{"formula": "Cr2AlB2", "sg": "Cmmm", "xc": "r2SCAN + SOC", "magnetocrystalline anisotropy constant [MJ/m³]": 0.27, "magnetocrystalline anisotropy (MCA) [meV per magnetic atom]": 0.039}
{"formula": "Fe4ZnGaC2", "sg": "P-6m2", "xc": "r²SCAN", "shear elastic modulus [GPa]": 104, "elastic modulus (E) [GPa]": 264, "negative ratio of transverse to axial strain": 0.26, "volumetric mass density [g/cm³]": 7.56, "bulk modulus [GPa]": 187, "universal anisotropy": 0.05}
{"formula": "NaAcTiO4", "sg": "P4/nmm", "xc": "r²SCAN", "basal-plane hole effective mass [mₑ]": 1.6}
{"formula": "ScCo3Ge2", "sg": "P6/mmm", "xc": "r²SCAN", "formation energy [eV per atom]": -0.3}
{"formula": "ZrTi2Zn9", "sg": "R-3m", "xc": "r²SCAN", "logarithmic derivative of the magnetic moment with respect to volume": 0.97, "bulk modulus [GPa]": 116}
{"formula": "Sc2Ir2Zn", "sg": "Immm", "xc": "r²SCAN", "DOS at EF [per eV per atom]": 0.51}
{"formula": "C7H10ClN", "sg": "Pca2_1", "xc": "r2SCAN+rVV10", "ΔE(VB1–VB2) [eV]": 0.00}
{"formula": "Sc4Os7Ge6", "sg": "Im-3m", "xc": "r²SCAN", "electron occupation of the 4p subshell per germanium atom": 3.0, "DOS-weighted average of E − EF over occupied Ge 4p states [eV]": -3.68}
{"formula": "Y5AsSe4", "sg": "Immm", "xc": "r²SCAN", "electric field gradient Vzz at As [×10²¹ V/m²]": 1.77, "EFG asymmetry (As)": 0.65, "modulus of the arsenic nuclear quadrupole coupling e²Qq/h [MHz]": 13.3, "position of the highest-frequency peak in the arsenic NQR spectrum [MHz]": 7.11}
{"formula": "Be3AlH9", "sg": "Cc", "xc": "r²SCAN", "average volume per atom [Å³ per atom]": 8}
{"formula": "KCuHfSe2S", "sg": "Cmcm", "xc": "r2SCAN shifted to the HSE06 gap", "static refractive index n(0)": 2.71, "optical permittivity ε_opt": 7.34, "index of refraction at 589 nm": 3.01, "birefringence Δn at long wavelengths": 0.439, "optical birefringence at 589 nm": 0.473, "photon energy hν at the 1 per micron onset of direct absorption [eV]": 1.41}
{"formula": "Heusler Fe2CrGa", "sg": "Fm-3m", "xc": "r²SCAN", "electron occupation of the 3d subshell per iron atom": 6.7, "DOS-weighted average of E − EF over occupied Fe 3d states [eV]": -2.80, "electron occupation of the 3d subshell per chromium atom": 5.2, "DOS-weighted average of E − EF over occupied Cr 3d states [eV]": -2.13, "electron occupation of the 4s subshell per gallium atom": 1.2, "DOS-weighted average of E − EF over occupied Ga 4s states [eV]": -7.91}
{"formula": "KBaOF", "sg": "R3m", "xc": "r²SCAN", "basal-plane hole effective mass [mₑ]": 3.6}
{"formula": "TlTbW2O8", "sg": "C2/c", "xc": "r²SCAN", "electron effective mass [mₑ]": 2.10}
{"formula": "ScZr2Fe4Ge4", "sg": "Immm", "xc": "r²SCAN", "logarithmic derivative of the magnetic moment with respect to volume": 1.12, "bulk modulus [GPa]": 130}
{"formula": "V6WCr2", "sg": "P-1", "xc": "r²SCAN", "nearest-neighbour V–V distance [Å]": 2.49, "V–Cr nearest-neighbor distance [Å]": 2.52, "nearest-neighbour W–W distance [Å]": 2.59}